Compound & Symmetry & System & Method & Remark & Result \\
\hline
bare cubic TaN(100), distorted & - & surface N atom (bonded to 4 Ta, and to Si of the adsorbate; 0.6 Å below the adsorbate-free surface's top heavy atom) beside reacted SiCl2 (split into ClSi (on N and Ta) and Cl (on Ta)), coverage 0.65 per nm² & r2SCAN on r2SCAN+rVV10 geometries & the thin slab distorts; the surface is metastable, as it has a lower form; includes a rearrangement of the slab; other products may be lower & Bader charge of N (ground state) -1.89 e; Bader charge of N (with the core hole, counting its charge) -1.54 e \\
InGaZnO$_{4}$ in a low-density amorphous state at 4.75 g/cm³ & - & O atom (neighbours In at 2.00 Å (which has 4 O), In at 2.02 Å (4 O); 1.95 Å from the defect) with the most spin in its sphere at an O vacancy holding one H (charge 0; as H on metal; the missing O was bonded to 3 In; nearest metals In at 2.2 Å, In at 2.3 Å, In at 2.4 Å, Zn at 3.2 Å and In at 3.7 Å) & LAK on r2SCAN geometries & not checked against measurements; a learned potential made the glass; it may ionize in a larger cell; this form is never the stable one in HSE06 & isotropic ¹⁷O hyperfine coupling -48.0 MHz; principal ¹⁷O hyperfine value (smallest in size) -15.0 MHz; principal ¹⁷O hyperfine value (middle in size) -16.0 MHz; principal ¹⁷O hyperfine value (largest in size) -112 MHz \\
gaseous Ru(acac)(cod) & - & name: (acetylacetonato)(1,5-cyclooctadiene)ruthenium & G0W0@ωB97X-D3(BJ)//ωB97X-D3(BJ) & not checked against measurements & binding energy of occupied level 13 (counted from the highest, with levels of like energy grouped) 10.9 eV; binding energy of occupied level 14 (counted from the highest, with levels of like energy grouped) 10.9 eV; binding energy of occupied level 15 (counted from the highest, with levels of like energy grouped) 11.2 eV; binding energy of occupied level 16 (counted from the highest, with levels of like energy grouped) 12.0 eV; binding energy of occupied level 17 (counted from the highest, with levels of like energy grouped) 12.2 eV; binding energy of occupied level 18 (counted from the highest, with levels of like energy grouped) 12.3 eV \\
Hf(NEtMe)4 adsorbed on bare MgO(100) & - & coverage 0.71 per nm², intact & rev-vdW-DF2//r2SCAN+rVV10 & not checked against measurements & adsorption energy (negative if bound) -1.26 eV \\
nickel interstitial in amorphous Nb$_{2}$O$_{5}$ & - & charge +2, mean over cells & HSE06 on r2SCAN geometries & not checked against measurements; a learned potential made the glass & barrier to migrate 10 Å from its lowest site 1.24 eV \\
gaseous CuCl(OH) & - & name: chloro(hydroxo)copper & binary-encounter-Bethe (BEB) theory on G0W0 levels//ωB97X-D3(BJ) & not checked against measurements & peak total electron-impact ionization cross section 8.29 Å²; electron energy at the peak of the ionization cross section 96 eV \\
Si(100)-(2×1):H,OH with one of each on every dimer and all OH along the same edge of the row & - & C atom (in C2H2; bonded to H and C, and to Si of the surface; one of 2 alike) of reacted C2H2 (inserted into a surface Si-Si bond), coverage 0.85 per nm² & PBEsol ΔSCF on r2SCAN+rVV10 geometries & not checked against measurements; the surface is metastable, as it has a lower form; other products may be lower; less sure, as electrons probably drifted into a level that the hole pulls down & core-level C 1s binding-energy shift (relative to C bonded to H and C in gaseous C2H2) -3.23 eV \\
Ti diffusion along the coincidence interface of Ir(111) with Ti-terminated TiN(111) & - & matched at 16:13 surface cells, rotated by 13.9°, TiN strained by 0.8% and 0.8% & r2SCAN meta-GGA & this method missed its lab check; an idealized interface & energy of the substitutional Ti above the most stable state of Ti there 0.00 eV \\
reaction Cu(P(CH3)3)(Cp)* + H* → Cu(P(CH3)3)* + CpH* on Cu(111) & - & - & rev-vdW-DF2 & this method missed its lab check; only an estimate, as no saddle converged & activation barrier from the separately adsorbed reactants 0.69 eV \\
amorphous In-Zn oxide (In:Zn = 1:5) & - & O atom (neighbours Zn at 1.97 Å (which has 4 O), In at 2.07 Å (5 O), Zn at 2.08 Å (5 O)), defect-free, quenched sample 6 & r2SCAN meta-GGA & not checked against measurements; a learned potential made the glass & initial-state O 1s binding-energy shift (relative to its element's mean in the defect-free film) -0.37 eV \\
Zn$_{4}$SeS$_{3}$ & P-43m & Cu atom occupying a Zn lattice site ($\mathrm{Cu_{Zn}}$), an ordered alloy & r2SCAN meta-GGA & the spin is unsure & unpaired electrons (charge 0) 1; unpaired electrons (charge -1) 0.0; local moment on the Cu atom (charge 0, in its PAW sphere) 0.39 μB \\
hafnon (hafnium silicate) & - & Sc atom occupying a Hf lattice site ($\mathrm{Sc_{Hf}}$), net spin 2 μB at charge +1 and 1 μB at charge 0 & HISS & the same atoms are lower as another defect; a real capture probably passes through an excited state; such barriers missed their lab check, and real ones can be far lower & classical capture barrier from the configuration-coordinate curves (hole capture at charge 0) 0.11 eV \\
bismuth-doped InSb (F-43m) with a dopant concentration of 4.5×10²⁰ atoms/cm³ (3.12% of the antimony replaced) & - & periodic array of neutral dopants, at the undoped r2SCAN+rVV10 lattice, no spin-orbit coupling & LAK on r2SCAN geometries & not checked against measurements & dopant scattering potential for electrons (rms matrix element times cell volume, between states 0.83 Å⁻¹ apart and 0.74 eV from the band edge) 26 eV Å³ \\
rearranged bare β-Si$_{3}$N$_{4}$(0001) after 3-for-1 replacement of nitrogen by bromine (4.0 N replaced per nm²) & - & removal of one surface atom as SiBr4(g), 1.50 nm² cell & HSE06//r2SCAN+rVV10 & not checked against measurements; a rebuilt layer, which a real surface needn't reach; an upper bound & removal energy (at the easiest site found, with any ligands taken from the surface) 0.53 eV \\
wurtzite aluminum nitride & - & Al vacancy neighboring a S atom occupying a N lattice site ($\mathrm{V_{Al}}$–$\mathrm{S_{N}}$), net spin 2 μB at charge 0 and 1 μB at charge -1, in a metastable form at charge -1 & r2SCAN meta-GGA & this method missed its lab check & transition level above valence band (0/-1) 1.53 eV; transition level below conduction band (0/-1) 3.37 eV \\
LaF3(0001) & - & ligand transfer F* + AlCl3 → Cl* + AlFCl2, which hands Cl to a top La atom (originally bonded to 9 F), 1.33 nm² cell & transition-state theory on r2SCAN+rVV10 & this method missed its lab check on barriers; a higher saddle may lie on the way; a lower path may exist; the products lie above the transition state & log10 of the rate constant of crossing the barrier in s⁻¹ (from the adsorbed state, 150 °C) 1.7; log10 of the rate constant of crossing the barrier in s⁻¹ (from the adsorbed state, 250 °C) 3.7; log10 of the rate constant of crossing the barrier in s⁻¹ (from the adsorbed state, 350 °C) 5.0 \\
reaction Ir(C2H4)2(acac)* → Ir(CH3C(O)CC(CH3)O)(C2H4)2* + H* on Ir(211) precovered with 7.7 O per nm² & - & 1.82 nm² cell, acac: acetylacetonate & optB88-vdW//rev-vdW-DF2 & the same calculation in rev-vdW-DF2 missed its lab check on clean surfaces' barriers & activation barrier from the adsorbed reactant 1.82 eV; energy of the transition state relative to the gas-phase reactant -0.61 eV; energy of the transition state less that on the clean surface, both relative to the gas 1.69 eV \\
reaction AlH(CH$_{3}$)$_{2}$Cl* + NiCl* → AlH(CH$_{3}$)Cl* + Ni(CH$_{3}$)Cl* on the Al-terminated Ni$_{2}$Al$_{3}$(10-11) surface & - & - & rev-vdW-DF2 & this method missed its lab check & activation barrier from the separately adsorbed reactants 0.79 eV \\
hafnium diboride (HfB$_{2}$) & P6/mmm & O at a vacancy trap on the B sublattice, O next to 1 B, including the vacancy's formation, O taken from H2O with release of H2, removed B referred to the pure element & PBEsol on rescaled r2SCAN geometries & not checked against measurements & solution energy (without zero-point energy) 4.50 eV; solution energy (with zero-point energy from r2SCAN) 4.29 eV \\
Si–Si bond of the Si cluster SiF$_{3}$–SiH$_{3}$ oxidized by aqueous CH3C(O)OOH in the presence of HF & - & 3 further explicit waters, etchant at 1 mol/L, its parts already together, multistep oxidation & PBE0-D3(BJ)/SMD//B3LYP-D4 & this method missed its lab check; the change with temperature is unreliable & log10 of the Eyring rate per bond in s⁻¹ (80 °C, 1 mol/L of preassociated etchant) 5.6 \\
LiNbO3 & R3c & (10-11) surface, LiNbO3-type structure, 16.9 Å slab, relaxed in the 1×1 cell, a corrugated cut whose sides interlock by 0.60 Å, with O outermost on both sides & r2SCAN meta-GGA & may depend on the slab's thickness; the slab may have begun to change phase, so it may depend on the thickness; on a k-mesh that may miss the band edges & calculated band gap of the slab (with its surface states) 3.23 eV \\
VSi2 & P6222 & C migration by the interstitial mechanism, in the slowest direction, along [001] & r2SCAN+rVV10 + harmonic transition-state theory on rescaled r2SCAN geometries and vibrations & not checked against measurements; reaching this path from the most stable site may cost more & log10 of the diffusivity in m²/s (100 °C) -25.4; log10 of the diffusivity in m²/s (400 °C) -16.7; log10 of the diffusivity in m²/s (800 °C) -12.6; activation energy of diffusion (Arrhenius slope at 400 °C) 1.46 eV; log10 of the diffusion prefactor D0 in m²/s (400 °C) -5.7 \\
SiO$_{2}$(101) (α-cristobalite, single SiOH: 4.9 nm⁻²) & - & C atom (in C3H10NOSi; bonded to 3 H and N; one of 2 alike) of the adsorbed product of the step O-SiMe2(NMe2)* + H2O → O-SiMe(NMe2)(OH)* + CH4 (earlier: SiMe2(NMe2)2 binds at O-H and loses NMe2 as HNMe2), coverage 0.61 per nm² & r2SCAN ΔSCF on r2SCAN+rVV10 geometries & not checked against measurements; the product may have lower forms & core-level C 1s binding-energy shift (relative to C bonded to 3 H and N in gaseous SiMe2(NMe2)2) 0.02 eV \\
Pt adsorbed on free-standing single-layer GaSe & - & - & HSE06 hybrid DFT & such sites, shapes and spins missed their lab check & net spin moment (charge +1) 1 μB; distance from the Pt atom to its nearest neighbour, Se (charge +1) 2.29 Å; Bader charge of the Pt atom (charge +1) -0.39 e; net spin moment (charge 0) 0.0 μB; distance from the Pt atom to its nearest neighbour, Ga (charge 0) 2.32 Å; Bader charge of the Pt atom (charge 0) -0.48 e \\